the reaction Cu(hfac)(vtms)* → Cu(vtms)* + hfac* on Al-terminated θ-CuAl2(001) precovered with 13.7 H per nm² (1.83 nm² cell, hfac: hexafluoroacetylacetonate, vtms: vinyltrimethylsilane, SiC5H12) was studied in rev-vdW-DF2 (remark: the surface itself rearranges; the layer rearranges into a higher form than its reference, and a lower one may exist; may include a further rebuilding of the surface), where its Cu-O distance in the transition state (breaking bond) equals 2.44 Å, its magnitude of the transition state's imaginary frequency (rigid slab) equals 51 cm-1, its net Bader charge on the adsorbate in the transition state equals -2.66 e and its zero-point correction to the forward barrier equals -0.01 eV.